OsO4 (I-42m), at 1 GPa | ωB97X | calculated smallest valence-to-conduction band gap at the same k-point 9.689 eV
GdCoC2 (Cc) | DFT-HSE06 | calculated bandgap energy 0.00 eV
BrGaN (#12) | rVV10 | crystallographic density D_x 2.998 g/cc | mean nearest-neighbor separation 2.286 Å | a 6.213 Å | unit-cell parameter b 6.186 Å | c lattice constant 9.515 Å | conventional unit cell angle β 97.49 degrees
Pb4S3Se2Sn (#139), -2% strain applied along the [110] axis | AM05 (remark: doubtful: the gap is so narrow that the bands may be crossed or inverted) | calculated smallest valence-to-conduction band gap at the same k-point 0.111 eV
Ge3In8 (#12), biaxially strained by +2.4% in the (001) plane | vdW-DF-C09 | calculated bandgap energy 0.00 eV
TaIr2Co (Ama2) | DFT-HSE06 | calculated bandgap energy 0.00 eV
AlIrSc (#189) | N12 | calculated bandgap energy 0.00 eV
H4KLi3Se4 (#3) | MS2 (remark: doubtful: it includes the strain energy of another functional's geometry) | ΔE_f -0.68 eV per atom
Ti2Si (I4/mcm) | vdW-DF-cx | density of states within about 0.2 eV of the Fermi energy 0.510 states/eV per atom
As2BaO8Ti (#147) | DFT-PBEsol | ΔE_f -2.08 eV per atom
Cd3Ga2Sr (#191) | DFT-PBEsol | ΔE_f -0.20 eV per atom
LiO6Ti3 (#8) | MACE-MPA-0 (machine-learned potential) | volume per atom 10.6 Å3/atom
Al2AsGa4Sb5 (#5) | DFT-HSE06 | a 13.56 Å | unit-cell parameter b 6.067 Å | c lattice constant 8.585 Å | crystallographic density D_x 5.038 g/cc | mean nearest-neighbor separation 2.578 Å | conventional unit cell angle β 108.5 degrees
Pd2PtC2 (C2) | DFT-HSE06 | density of states within about 0.2 eV of the Fermi energy 0.310 states/eV per atom
AlAs4GaInSc (#6), under 2 GPa | DFT-PBEsol (remark: doubtful) | conduction-band effective mass 0.11 m_e
ordered Sn0.4Ge0.6Se (#71), biaxially strained by +3% in the (001) plane | DFT-r2SCAN | volume per atom 25.2 Å3/atom
HfMg2Pb (#123) | DFT-r2SCAN | density of states within about 0.2 eV of the Fermi energy 0.408 states/eV per atom | Fermi velocity averaged over the Fermi surface 6.451 10⁵ m/s
Li9NTe3 (Pm-3m) | MACE-MPA-0+D3(BJ) (machine-learned potential) | speed of sound (longitudinal, polycrystalline) 4.807 km/s | polycrystalline transverse sound velocity 2.973 km/s | θ_D from elastic constants 386.9 K
CuIn5 (#123), biaxially strained by -3% in the (100) plane | vdW-DF3-opt1 | volume per atom 22.5 Å3/atom
chromium(III) oxychloride, 2D form, +1% in-plane uniaxial strain perpendicular to the shortest lattice vector, other dimensions fixed | DFT-HSE06 | calculated bandgap energy 3.41 eV
V2MoSi (Ama2) | DFT (LDA) (remark: doubtful: it includes the strain energy of another functional's geometry) | ΔE_f -0.51 eV per atom
stannite-type Cu2HgSnTe4, biaxially strained by +3% in the (100) plane | DFT-PBEsol | calculated bandgap energy 0.00 eV
CoTl2 (#70) | DFT-r2SCAN | crystallographic density D_x 12.33 g/cc | mean nearest-neighbor separation 2.831 Å | a 5.538 Å | unit-cell parameter b 9.665 Å | c lattice constant 18.84 Å | average Tl-site bond length (15 nearest neighbors) 3.304 Å
AuNi6Rh (#123) | SOGGA | density of states within about 0.2 eV of the Fermi energy 1.466 states/eV per atom | spin polarization around the Fermi energy -58.44 % | largest local spin magnetic moment μ_spin 0.804 Bohr magnetons